crystal, symmetry, case, theory, result
HfZr2GeO8, "C222, #21", -, r2SCAN, crystallographic density D_x 5.879 g/cc; ⟨d_NN⟩ 1.976 Å; unit-cell parameter a 5.522 Å; unit cell dimension b 10.38 Å; cell length c 5.534 Å; mean Ge-site bond distance (CN = 6) 1.927 Å
carbon, -, "isolated sheet, +1.5% uniaxial strain in its plane, at right angles to a shortest lattice vector", PET-MAD-S 1.6 (machine-learned potential), strain-induced change in total energy 5.228 meV/atom; uniaxial stress (tension positive) 4.270 N/m